* HfZrO4 [#7], Al_Zr-W_Hf pair, polar orthorhombic phase, Hf and Zr in alternate (001) planes, charge 0, spin 1/2, about C1 symmetry, nucleus: W with 7 O at 1.91 to 2.25 Å, part of the defect and with the most spin: DFT-HSE06 (remark: transition-metal guests' couplings missed their lab check; the orbital term is left out, and may be large; the isotropic part lacks core polarization; in a test radical the isotropic part was over 25% off the all-electron value) dipolar hyperfine constant T(¹⁸³W) (A∥ = A_iso + 2T) -34.7 MHz
* monoclinic HfO2, Sr_Hf-W_Hf pair, charge -1, spin 1/2, about C1 symmetry, nucleus: W with 7 O at 1.88 to 2.23 Å, part of the defect and with the most spin: DFT-HSE06 (remark: transition-metal guests' couplings missed their lab check; the orbital term is left out, and may be large; the isotropic part lacks core polarization; in a test radical the isotropic part was over 25% off the all-electron value) dipolar hyperfine constant T(¹⁸³W) (A∥ = A_iso + 2T) -32.1 MHz
* rutile SnO2 [P42/mnm], W on Sn's site, charge +1, spin 1/2, about D2h symmetry, nucleus: W with 6 O at 1.95 to 1.99 Å, part of the defect and with the most spin: r2SCAN on HSE06 geometries (remark: transition-metal guests' couplings missed their lab check; sensitive to the k-mesh; the orbital term is left out, and may be large; the isotropic part lacks core polarization; in a test radical the isotropic part was over 25% off the all-electron value) dipolar hyperfine constant T(¹⁸³W) (A∥ = A_iso + 2T) -28.6 MHz
* baddeleyite (ZrO2), W_Zr, charge -1, spin 3/2, about C1 symmetry, nucleus: W with 6 O at 2.03 to 2.23 Å, part of the defect and with the most spin: r2SCAN on HSE06 geometries (remark: transition-metal guests' couplings missed their lab check; the orbital term is left out, and may be large; the isotropic part lacks core polarization; in a test radical the isotropic part was over 25% off the all-electron value) dipolar hyperfine constant T(¹⁸³W) (A∥ = A_iso + 2T) 1.22 MHz
* GaAs, W_Ga, charge 0, spin 1/2, about D2d symmetry, nucleus: W with 4 As at 2.45 Å, part of the defect and with the most spin: r2SCAN on HSE06 geometries (remark: transition-metal guests' couplings missed their lab check; the ground state is unsure; the orbital term is left out, and may be large; the isotropic part lacks core polarization; in a test radical the isotropic part was over 25% off the all-electron value) dipolar hyperfine constant T(¹⁸³W) (A∥ = A_iso + 2T) 15.0 MHz
* wurtzite GaN [P63mc], interstitial W, charge +2, spin 1, about Cs symmetry, nucleus: W with 4 N at 1.96 to 2.54 Å and 1 Ga at 2.38 Å, part of the defect and with the most spin: DFT-HSE06 (remark: transition-metal guests' couplings missed their lab check; the orbital term is left out, and may be large; the isotropic part lacks core polarization; in a test radical the isotropic part was over 25% off the all-electron value) dipolar hyperfine constant T(¹⁸³W) (A∥ = A_iso + 2T) 14.0 MHz